Calculated properties

amorphous HfO2 with 6.7 OH per nm², reaction [C5H7O2]* + HfCpCl3 → Cl* + [C5H7O2]Hf(C5H5)Cl2* (HfCpCl3 = trichloro(cyclopentadienyl)hafnium) at a full inhibitor layer of acetylacetone (enol) (bound by Hacac + OH* → C5H7O2* + H2O; 3.3 per nm²), 1.19 nm² cell, gas at 10 Pa
functional: transition-state theory on HSE06-D3(BJ)//r2SCAN+rVV10
remark: not checked against measurements; from a constrained structure, not a true saddle; in the adsorbed product the ligand only bridges to the surface; one patch of a glass that a learned potential made; the true top may be higher; with estimated vibrations
log10 of the reverse rate constant in s⁻¹ at 250 °C: 2.0

bare Cu(111), reaction Al(iBu)3 → C12H26Al* + H* (by C-H scission; Al(iBu)3 = triisobutylaluminium) at a full inhibitor layer of aniline (bound by aniline → C6H6N* + ½ H2; 5.4 per nm²), 1.48 nm² cell
functional: r2SCAN+rVV10
remark: a surface atom is drawn up, over an unknown barrier; an unconfirmed saddle
C–H distance between the reacting atoms in the transition state: 1.59 Å
H–Cu distance between the reacting atoms in the transition state: 1.85 Å
C–Cu distance between the reacting atoms in the transition state: 3.35 Å